{"formula": "polar orthorhombic (Pca21) HfO2 with Y on 6.25% of the cation sites and compensating vacancies on 1.56% of the O sites", "case": "(001) film at 0% biaxial strain, one quasi-random Hf30Y2O63 cell, uniform polarization reversal through the tetragonal structure", "xc": "r²SCAN+rVV10", "remark": "not checked against measurements; the tetragonal structure is no minimum here, so the path may pass by others", "switching barrier [meV per formula unit]": 70.6, "energy of the reversed state relative to the start, with the dopants left in place [meV per formula unit]": 18.0, "spontaneous polarization (half the charge switched along c) [μC/cm²]": 49.0}
{"formula": "single Zn atom on freestanding 1T-HfS₂ monolayer with two S vacancies at nearest sites on opposite faces", "xc": "RPBE on r²SCAN+rVV10 geometries", "remark": "the same calculation in r2SCAN+rVV10 missed its lab check", "binding energy (at its deepest site, against the free atom, positive if bound) [eV]": 0.49, "energy relative to an adatom on the pristine sheet (at its deepest site) [eV]": -0.64}
{"formula": "amorphous InGaZnO₄ slab bearing 6.9 OH per square nanometer of surface", "case": "band of the bend of OH bonded to Ga and In (the higher in wavenumber of 2 such; one mode per cell) at the reacting site after the step O-SiH3* + H2O → O-SiH2(OH)* + H2 (earlier: SiH3(NiPr2) binds at O-H and loses NiPr2 as HNiPr2), 1.2 nm² cell", "xc": "PBEsol", "remark": "such values missed their lab check in r2SCAN+rVV10; one small patch, and a learned potential made the glass; the product may have lower forms", "harmonic wavenumber [cm-1]": 1127}
{"formula": "polar orthorhombic (Pca21) Hf0.5Zr0.5O2 with Mg on 3.12% of the cation sites and Ta on 6.25% of the cation sites", "case": "stress-free, one quasi-random Zr15Hf14Ta2MgO64 cell, single domain, axis 1 the long one and 3 along the polarization as counted from fluorite", "xc": "HSE06", "remark": "not checked against measurements", "piezoelectric constant d33 [pm/V]": -1.7, "piezoelectric constant d31 [pm/V]": -5.1, "piezoelectric constant d32 [pm/V]": -1.9, "piezoelectric constant d15 [pm/V]": -4.2, "piezoelectric constant d24 [pm/V]": 6.5, "piezoelectric constant d33,f of a clamped film (along c) [pm/V]": -3.48}
{"formula": "2D Si₂SeTe (SnS prototype), top Si+Se, bottom Si+Te", "case": "uniform polarization reversal at fixed lattice", "xc": "LDA", "remark": "not checked against measurements; rough, as the gap is nearly or fully closed; the gap closes away from the polar form, so it's sensitive to the k-mesh", "switching barrier [meV per 4-atom cell]": 40.35}
{"formula": "bare (110) surface of RuAl", "case": "ordered monolayer of the alcohol C18H38O (R-OH → RO* + ½ H2, R = octadecyl)", "xc": "r²SCAN+rVV10 on rev-vdW-DF2 geometries", "remark": "not checked against measurements; r2SCAN+rVV10's magnetism here may be an artefact; a small difference, which magnifies errors", "reaction energy per added molecule (on going from 3.19 to 3.99 per nm², negative if favourable) [eV]": -2.9, "reaction energy per added molecule (on going from 3.99 to 5.32 per nm², negative if favourable) [eV]": -2.5}
{"formula": "monoclinic HfO₂", "case": "Fᵢ–Nb(Hf) pair, charge -2, spin 1, about C1 symmetry, nucleus: O with 3 Hf at 2.14 to 2.25 Å and 1 Nb at 2.19 Å, 2.19 Å from the atom with the most spin", "xc": "PBEsol on HSE06 geometries", "isotropic ¹⁷O hyperfine coupling a [MHz]": 1.38, "axial ¹⁷O hyperfine coupling b (A∥ = a + 2b) [MHz]": 2.01, "quadrupole coupling eQVzz/h of ¹⁷O [MHz]": 1.07, "net spin on the atom (in its Voronoi cell) [electrons]": 0.068}
{"formula": "gaseous Mo(CO)2(NH3)", "case": "name: amminedicarbonylmolybdenum", "xc": "G0W0@ωB97X-D3(BJ)//ωB97X-D3(BJ)", "remark": "not checked against measurements; a ground state's spin is unsure", "binding energy of occupied level 7 (counted from the highest, with levels of like energy grouped) [eV]": 13.6, "binding energy of occupied level 8 (counted from the highest, with levels of like energy grouped) [eV]": 16.6, "binding energy of occupied level 9 (counted from the highest, with levels of like energy grouped) [eV]": 18.2, "binding energy of occupied level 10 (counted from the highest, with levels of like energy grouped) [eV]": 29.3, "binding energy of occupied level 11 (counted from the highest, with levels of like energy grouped) [eV]": 31.8}
{"formula": "P-doped 2H-MoSe₂ (P63/mmc) with 1% of Se sites substituted (3.2×10²⁰ cm⁻³)", "case": "bulk layered crystal, periodic array of neutral dopants, at the undoped r2SCAN+rVV10 lattice, no spin-orbit coupling", "xc": "TASK on r²SCAN+rVV10 geometries", "remark": "not checked against measurements", "number of free holes per dopant": 1}
{"formula": "an adlayer of SiH on Si/Ti-terminated Ti5Si3(0001)", "case": "1.44 nm² cell", "xc": "r²SCAN+rVV10//rev-vdW-DF2", "remark": "not checked against measurements; run without spin, with rev-vdW-DF2's change with spin added", "mean formation energy per adsorbate (2.8 per nm², against SiH4(g) and H2(g)) [eV]": -0.74, "mean formation energy per adsorbate (6.9 per nm², against SiH4(g) and H2(g)) [eV]": -0.79, "mean formation energy per adsorbate (8.3 per nm², against SiH4(g) and H2(g)) [eV]": -0.65, "mean formation energy per adsorbate (11.1 per nm², against SiH4(g) and H2(g)) [eV]": -0.48, "mean formation energy per adsorbate (12.5 per nm², against SiH4(g) and H2(g)) [eV]": -0.43, "mean formation energy per adsorbate (14.6 per nm², against SiH4(g) and H2(g)) [eV]": -0.37}
{"formula": "initially clean W(110) surface with F at a coverage of 3.5 × 10¹⁴ cm⁻²", "case": "recoil ejection of WF from the surface, kick along the outward normal to the group WF as a whole with ligands that it shared with its neighbours, which has 10 W-W and 1 F-W bonds to the surface and whose W lies 1.57 Å below the highest atom, 0.85 nm² cell at 0 K", "xc": "r²SCAN molecular dynamics", "remark": "not checked against measurements", "outward kinetic energy left to the WF once it has escaped (estimated after a recoil of 11.69 eV) [eV]": 0.29, "outward kinetic energy left to the WF once it has escaped (estimated after a recoil of 12.33 eV) [eV]": 0.87, "outward kinetic energy left to the WF once it has escaped (estimated after a recoil of 15.1 eV) [eV]": 3.56}
{"formula": "trigonal Cu₂Al₃", "sg": "P3̄m1", "case": "unsupported (101̄0) film with a thickness of 2.91 nm, made, 25 atomic layers, both faces Al-terminated, 300 K, current along [1-210], by projection on atomic spheres", "xc": "r2SCAN", "share of the ballistic conductance (layer 7 from the top, Al) [%]": 1.0, "share of the ballistic conductance (layer 8 from the top, Al/Cu) [%]": 4.7, "share of the ballistic conductance (layer 9 from the top, Al/Cu) [%]": 4.8, "share of the ballistic conductance (layer 10 from the top, Al) [%]": 1.1, "share of the ballistic conductance (layer 11 from the top, Al/Cu) [%]": 4.8, "share of the ballistic conductance (layer 12 from the top, Al/Cu) [%]": 4.8}
{"formula": "Ba,W-codoped polar orthorhombic HfO₂ (Pca2₁) with 6.25% Ba and 6.25% W on the cation sites", "case": "stress-free, one quasi-random Hf28Ba2W2O64 cell, uniform polarization reversal with the polar and spacer layers swapping roles", "xc": "r2SCAN", "remark": "not checked against measurements", "energy of the reversed state relative to the start, with the dopants left in place [meV per formula unit]": -9.4, "spontaneous polarization (half the charge switched along c) [μC/cm²]": 45.4}
{"formula": "bare Mo(110)", "case": "band of the antisymmetric C-H stretch of CH3 bonded to O (2 modes per cell) at the reacting site before the step OMe* → H2C=O* + H* (earlier: OMe is adsorbed alone), 1.1 nm² cell", "xc": "r²SCAN+rVV10", "remark": "such values missed their lab check in r2SCAN+rVV10", "harmonic wavenumber (intensity-weighted mean) [cm-1]": 3096, "anharmonic wavenumber (Morse estimate) [cm-1]": 2965, "harmonic wavenumber with D in place of H [cm-1]": 2298}
{"formula": "yttrium adatom on ruthenium (101̄0)", "xc": "PBEsol", "remark": "the same calculation in r2SCAN+rVV10 missed its lab check on metal adatoms", "adsorption energy from the free atom (negative if bound) [eV]": -6.738}
{"formula": "bare rutile SnO2(110)", "case": "surface Sn atom (bonded to 5 O, and to O of the adsorbate; 1.5 Å below the adsorbate-free surface's top heavy atom; one of 2 alike) beside reacted hexafluoroacetylacetone (enol) (split into C5HF6O2 (on Sn) and H (on O)), coverage 0.78 per nm²", "xc": "HSE06 ΔSCF on r²SCAN+rVV10 geometries", "remark": "its lab check passed, but had no case like this; other products may be lower", "core-level Sn 3d5/2 binding-energy shift (relative to the substrate's own line) [eV]": 0.30}